Computed values

| crystal | theory | remark | Qd, including any defect formation [eV] |
|---|---|---|---|
| Pt migration in bulk fcc Cu | r2SCAN | this method missed its lab check | 2.31 |